Computed values

Within MS0, Ti5Mo (space group P6/mmm) is found to have a volume per atom of 16.6 Å³/atom.